Simulation summary

[r2SCAN] amorphous InGaZnO4 (cooled at 3 K/ps), O atom (bonded to 2 Ga and 1 Zn; 2.75 Å from the defect) at an O vacancy holding two H (charge +2; as one H on metal and a hydroxyl; the missing O was bonded to 1 In, 1 Ga and 2 Zn; nearest metals Ga at 1.9 Å, Zn at 2.1 Å, Zn at 2.5 Å, In at 2.6 Å and Ga at 3.5 Å) (remark: not checked against measurements; a learned potential made the glass; includes a lasting rearrangement of the glass; without the cell's charged background, about 0.2 eV higher per unit of positive charge; with the core hole its sign may differ): initial-state O 1s binding-energy shift (relative to its element's mean in the defect-free film) = -0.21 eV, initial-state O 1s binding-energy shift (relative to the same atom without the defect) = -0.07 eV